Compound & System & Functional & Remark & Result \\
\hline
bare Cu(111) & (cyclopentadienyl)trimethoxohafnium adsorbed on a full inhibitor layer of acetylacetone (enol) (bound by Hacac → C5H7O2* + ½ H2; 2.7 per nm²), 1.48 nm² cell, gas at 10 Pa & transition-state theory on optB88-vdW//r2SCAN+rVV10 & not checked against measurements; the inhibitors move aside, over an unknown barrier; with estimated vibrations & common logarithm of the fraction of sites occupied by the intact molecule at equilibrium at 250 °C, disregarding reactions -7.4 \\
bare TiN(100) surface & TiBr4 adsorbed on a full inhibitor layer of aniline (bound by aniline → C6H6N* + ½ H2; 4.5 per nm²), less one molecule per cell,, 1.78 nm² cell, gas at 10 Pa & transition-state theory on r2SCAN+rVV10 & not checked against measurements; with estimated vibrations & common logarithm of the fraction of sites occupied by the intact molecule at equilibrium at 400 °C, disregarding reactions -8.9 \\
clean ruthenium (0001) surface & (cyclopentadienyl)tris(dimethylamido)hafnium adsorbed on a full inhibitor layer of butyl(dimethylamino)dimethylsilane (bound by SiMe2(nBu)(NMe2) → SiC8H20N* + ½ H2; 1.9 per nm²), less one molecule per cell,, 1.57 nm² cell, gas at 10 Pa & transition-state theory on r2SCAN+rVV10 & not checked against measurements; with estimated vibrations & common logarithm of the fraction of sites occupied by the intact molecule at equilibrium at 250 °C, disregarding reactions -0.2 \\
amorphous TiO2 surface of 4.1 OH/nm² carrying the O-MoOCl3* product of the MoOCl4 step O-H* + MoOCl4 → O-MoOCl3* + HCl & H2 adsorbed, 1.46 nm² cell, gas at 10 Pa & transition-state theory on rev-vdW-DF2//r2SCAN+rVV10 & not checked against measurements; one patch of a glass that a learned potential made & common logarithm of the fraction of sites occupied by the intact molecule at equilibrium at 250 °C, disregarding reactions -7.6 \\
Si0.5Ge0.5(100) carrying OH on the Si and H on the Ge of each dimer, alternately on either side of the row & tetrakis(dimethylamido)hafnium adsorbed on a full inhibitor layer of (dimethylamino)trimethylsilane (bound by SiMe3(NMe2) + H* → SiC3H9* + C2H7N; 3.3 per nm²), less one molecule per cell,, 1.22 nm² cell, gas at 10 Pa & transition-state theory on HSE06-D3(BJ)//r2SCAN+rVV10 & not checked against measurements; one random arrangement of the alloy; with estimated vibrations & common logarithm of the fraction of sites occupied by the intact molecule at equilibrium at 250 °C, disregarding reactions -7.9 \\
H-covered Co(0001) (1 ML, fcc sites) & MoF6 adsorbed, 0.84 nm² cell, gas at 10 Pa & transition-state theory on optB88-vdW//r2SCAN+rVV10 & not checked against measurements; another reaction may be faster; crowded by its periodic images; the adsorbed molecule is an ion & common logarithm of the fraction of sites occupied by the intact molecule at equilibrium at 250 °C, disregarding reactions -4.9 \\
amorphous WO3 surface bearing 4.1 OH groups per square nanometer, a model of the native oxide on W metal & tetrakis(dimethylamido)hafnium adsorbed on a full inhibitor layer of 3-hexyne (bound by hexyne + H* → C6H11*; 2.7 per nm²), 1.46 nm² cell, gas at 10 Pa & transition-state theory on optB88-vdW//r2SCAN+rVV10 & not checked against measurements; a structure isn't fully relaxed; one patch of a glass that a learned potential made; with estimated vibrations & common logarithm of the fraction of sites occupied by the intact molecule at equilibrium at 250 °C, disregarding reactions -6.9 \\
Cu2O(100) slab with 5.6 bridge-bonded OH per nm² (native Cu oxide model) & bis(ethylcyclopentadienyl)ruthenium adsorbed on a full inhibitor layer of 3-hexyne (bound by hexyne + H* → C6H11*; 2.8 per nm²), less one molecule per cell,, 1.43 nm² cell, gas at 10 Pa & transition-state theory on optB88-vdW//r2SCAN+rVV10 & not checked against measurements; with estimated vibrations & common logarithm of the fraction of sites occupied by the intact molecule at equilibrium at 250 °C, disregarding reactions -2.5 \\